organosilicate glass (SiCOH) with two methyl groups to three Si (modelled as Si27C18O45H54), reaction Si-CH3 + HCl → Si-Cl + CH4 of one molecule with one Si-CH3 bond, at one 1.85 Å bond picked as typical, with the attacked Si bonded to 3 O and 1 C, and the leaving C to 3 H and 1 Si at angles of 108°, 112° and 113° to the bond, in the product; r2SCAN+rVV10 (remark: the glass is a bond-switching model); Si–Cl distance (attacked atom to the molecule's Cl): 2.04 angstrom